Computed values

With r2SCAN+rVV10, we obtain for a wurtzite AlN(0001) film sandwiched between O-terminated IrO2(100) electrodes under short-circuit conditions (8 cation planes thick, rutile IrO2 strained to fit the film, single domain, at the interface that the polarization points away from) (remark: not checked against measurements; an electrode reconstructed; an interface reacted) an areal density of N(film)–O(electrode) contacts of 1.2 per nm², a shortest contact distance between film N and electrode O atoms of 1.49 Å, a mean interfacial bond length between film N and electrode O of 1.49 Å, an areal density of Al(film)–O(electrode) contacts of 13.2 per nm², a shortest contact distance between film Al and electrode O atoms of 1.75 Å and a mean interfacial bond length between film Al and electrode O of 1.81 Å.